Simulation summary

Calculations on an ordered monolayer of the sulfonic acid C6H6O3S (R-SO3H → RSO3* + H*, R = phenyl, H* on a surface anion) on adsorbate-free rutile-type TiO2(110) (2.61 molecules per nm², 1 per cell) with BEEF-vdW on rev-vdW-DF2 geometries (remark: not checked against measurements; sensitive to the slab's thickness) yield a ΔE_rxn per molecule (vs uncoated surface + gas, negative if favourable) of -1.91 eV.